With r2SCAN, we obtain for cubic intermetallic ThPtPb (space group F-43m, #216) a volume of 26.9 Å³ per atom.
With DD-RSH-CAM with spin-orbit coupling, we obtain for wolframite-type gallium tantalate a calculated excess of the least direct gap over the band gap by DD-RSH-CAM of 0.20 eV.
Calculations on orthorhombic TiGeSi (space group Cmcm, #63) with PBE yield a density of 5.35 g/cm³, an energy above competing phases of 29 meV/atom, a cohesive energy of 5.01 eV/atom and a states at Fermi level of 0.26 per eV per atom.
With r²SCAN+rVV10, we obtain for CsPb2Br4Cl (space group I4/mcm) a calculated least direct gap of 3.84 eV.
With r²SCAN+rVV10, we obtain for trigonal PbCdSe2 (lead cadmium selenide) (space group P3m1, #156) a volume of 29.2 Å³ per atom.
With HSE06, we obtain for monoclinic NaCrOF2 (space group C2/c, #15) a calculated least direct gap of 2.95 eV.
With the learned potential PET-OMATPES, at its own relaxed structure and not DFT's, we obtain for Ca2Cr2Ge2C (space group I4/mmm) a volume in a learned potential, at its own relaxed structure of 17.92 Å³ per atom, a formation energy in a learned potential, at its own relaxed structures of -0.466 eV per atom and an energy above rivals in a learned potential, at its own relaxed structures of 15 meV per atom.
Calculations on rhombohedral Ba2EuO3 (barium europium oxide) (space group R-3m, #166) with r²SCAN+U, with Eu²⁺ and U = 5 eV yield a position of the lowest empty 4f level by r2SCAN+U of 12.6 eV and a position of the highest filled 4f level by r2SCAN+U of 2.2 eV.